First-principles data

Sr₃P₂ (strontium phosphide) in C2/m, #12
functional: HSE06 hybrid DFT
computed E_g (direct): 2.29 eV
computed energy gap including spin-orbit interaction: 2.25 eV

Zn4MnS5 in P3m1
functional: HSE06 hybrid DFT
computed E_g (direct): 3.12 eV

Bi₅CsS₈ in C2/m, #12
functional: HSE06 hybrid DFT
computed E_g (direct): 1.77 eV
computed energy gap including spin-orbit interaction: 1.02 eV
mass per unit volume: 5.76 g/cm³
energy relative to competing phases: 21 meV/atom

Ni(VO)2(PO4)2·4H2O in I4/m
functional: r2SCAN+U
computed E_g (direct): 2.32 eV

Hg2CdTe2Se in Imm2
functional: HSE06 hybrid DFT
computed E_g (direct): 0.37 eV

RbNaSmTaO5 in P4/nmm
functional: HSE06 hybrid DFT
remark: 4f levels left out
computed E_g (direct): 5.13 eV

beta-B₄Dy₂O₉
functional: HSE06 hybrid DFT
remark: 4f levels left out
computed E_g (direct): 7.60 eV
computed energy gap including spin-orbit interaction: 7.50 eV

KHoTe2 in R-3m
functional: HSE06 hybrid DFT
remark: 4f levels left out
computed E_g (direct): 3.05 eV
computed energy gap including spin-orbit interaction: 1.65 eV

MnO₆Ti₂Zn in R3, #146
functional: HSE06 hybrid DFT
computed E_g (direct): 3.58 eV
mass per unit volume: 4.90 g/cm³
energy relative to competing phases: 16 meV/atom

Cs2CaTe2 in Ibam
functional: HSE06 hybrid DFT
computed E_g (direct): 3.25 eV
computed energy gap including spin-orbit interaction: 2.88 eV

CaLaMgTaO6 in Pc
functional: HSE06 hybrid DFT
computed E_g (direct): 5.90 eV
computed energy gap including spin-orbit interaction: 5.83 eV

β-zinc molybdate
functional: r2SCANh
computed E_g (direct): 3.43 eV
computed energy gap including spin-orbit interaction: 3.40 eV
mass per unit volume: 5.76 g/cm³
energy relative to competing phases: -23 meV/atom
observed: band gap 3.22 eV (wolframite); ZnMoO4 (P-1): density 4.34 g/cm³

Ag₂GaInS₄ in I4̄, #82
functional: HSE06 hybrid DFT
computed E_g (direct): 1.86 eV
computed energy gap including spin-orbit interaction: 1.85 eV

ordered Hg₀.₇₅Cd₀.₂₅Se in Pmn2₁, #31
functional: HSE06 hybrid DFT
computed E_g (direct): 0.29 eV
computed energy gap including spin-orbit interaction: 0.17 eV

Li₂Se₃Sn₂ in C2/m, #12
functional: HSE06 hybrid DFT
computed E_g (direct): 0.97 eV
computed energy gap including spin-orbit interaction: 0.41 eV

Ca₂GaGeN in P2₁/m, #11
functional: HSE06 hybrid DFT
computed E_g (direct): 1.30 eV
computed energy gap including spin-orbit interaction: 0.41 eV